Simulation summary

Mo19Si5B16 (Pmm2, orthorhombic) was studied in DFT (r2SCAN), where its enthalpy of formation equals -0.48 eV atom⁻¹.

Within r²SCAN+rVV10, CsLi2Ba2Pt2 (I4/mmm) is found to have a density of 6.00 g/cm³, a decomposition energy (negative if stable) of 77 meV/atom, a cohesive energy of 3.39 eV atom⁻¹ and a DOS(E_F) of 0.58 per eV per atom.